We ran sX-LDA on the (11-20) surface of SrPb2Te3 (space group P-3m1) (9.2 Å film) and found that its computed E_gap is 1.7 eV.
When a substitutional Li impurity at the Zn site in La2Rh4ZnGa3 intermetallic (space group P-4m2, No. 115) (1 in 4) is calculated with DFT (PBEsol), the ΔE_sub is 0.4 eV.
We ran r2SCAN meta-GGA on a substitutional Sn impurity at the Al site (site 3 of 4) in Ga2Al4P5As (space group Cm, No. 8) (1 in 12) and found that its cell length a is 12.95 Å, its b-axis lattice constant is 3.904 Å, its lattice parameter c is 11.01 Å, its mean dopant-site bond length (CN = 4) is 2.540 Å and its relative variation of the volume per atom is 1.074 %.
When the (001) surface of SrMg2Ag intermetallic (space group Cmcm, No. 63) (16.9 Å film) is calculated with WC (remark: doubtful: it includes the strain energy of another functional's geometry), the E_surf is 0.8 J/m^2.
We ran r2SCAN meta-GGA on the (101) surface of NbCo3Al2 intermetallic (space group P4/mmm, No. 123) (10.6 Å film) and found that its work function Φ is 4.1 eV.
We ran HSE06 hybrid DFT on the (10-10) surface of Ta4W2Mo3 intermetallic (space group P-3m1, No. 164) (3.9 Å film) (remark: doubtful: it includes the strain energy of another functional's geometry) and found that its E_surf is 3.4 J/m^2.
We ran DFT (PBEsol) on a substitutional O impurity at the N site (next to 1 Al and 3 Ga) in InGa5Al2N8 (indium gallium aluminum nitride) (space group P-4m2, No. 115) (1 in 16) (remark: doubtful) and found that its ΔE_sub is -1.0 eV.
When the (001) surface of Ir2NiGe4 (iridium nickel germanide) (space group C2/m, No. 12) (11.1 Å film) is calculated with r2SCAN meta-GGA, the E_surf is 1.4 J/m^2.